First-principles data

According to B3LYP-D4/C-PCM, the fourth intermediate in the aqueous cleavage of the Si-N bond of SiF2-NH in the ring SiF2NH(SiH2NH)2 (a cluster model of silicon nitride) by acid hydrolysis with H3O⁺ (3 further explicit waters, etchant at 1 mol/L, associative path; at this point: adduct) has a Si(central)–N(leaving) bond length of 1.752 Å, a Si–O distance to the incoming group of 1.668 Å and an angle subtended at the central atom by the added group and the leaving group of 122 deg.

According to r2SCAN, a Ga atom (bonded to 4 O; 3.60 Å from the defect) at an O vacancy holding two H (charge 0; as two H on metals; the missing O was bonded to 4 Ga; nearest metals Ga at 1.6 Å, Ga at 2.1 Å, Ga at 2.3 Å, Ga at 2.3 Å and Ga at 3.2 Å) in a-InGaO (In:Ga = 1:2) (remark: such values missed their lab check; a learned potential made the glass) has a ⁷¹Ga QCC (C_Q) of 15.9 MHz and an EFG asymmetry parameter η of 0.83.